## BN (boron nitride) [F-43m], Siᵢ, charge +2
PBEsol results
remark: from a small supercell, whose images affect the defect strongly
smallest eigenvalue of the on-site force-constant matrix of Si: 39.0 eV/Å²
intermediate principal on-site spring constant k_mid of silicon: 44.2 eV/Å²
on-site spring constant k_max of silicon in the direction of greatest stiffness: 47.5 eV/Å²